Computed values

Crystal; Case; Theory; Remark; Result
freestanding HfO₂ membrane with (001) faces and 2 cation layers, derived from the polar oIII polymorph (Pca2_1); polar c axis, 26 Å² surface cell with 2 H₂O adsorbed per face and 1 H⁺ moved from the P+ face to the P− face; HSE06 on r2SCAN+rVV10 geometries; "not checked against measurements; sensitive to the arrangement of H; the k-mesh can miss a band edge"; "electron affinity (from the bulk band edge, polarization's positive face) 0.60 eV; electron affinity (from the bulk band edge, polarization's negative face) 0.72 eV"
freestanding Hf₀.₅Zr₀.₅O₂ membrane with (101) faces and 8 cation layers, derived from the polar oIII polymorph (Pca2_1); c as the polar axis, Hf and Zr alternating plane by plane, 2 O removed from each face of the 37 Å² slab cell with 2 F added for each one; one-shot HSE06 on r2SCAN+rVV10 orbitals and geometries; "not checked against measurements; it may have no barrier to the lower form; only metastable; the k-mesh can miss a band edge"; "electron affinity (from the bulk band edge, polarization's positive face) 2.97 eV; electron affinity (from the bulk band edge, polarization's negative face) 4.79 eV"
unsupported 6-cation-layer ZrO₂ (100) slab cleaved from the antipolar Pbca phase; indexing cell 10.1 Å × 5.3 Å × 5.1 Å, HF uptake of 2 per 27 Å² per side; HSE06 on r2SCAN+rVV10 geometries; "not checked against measurements; sensitive to the arrangement of H; the k-mesh can miss a band edge"; electron affinity (from the bulk band edge, mean of both faces) 3.40 eV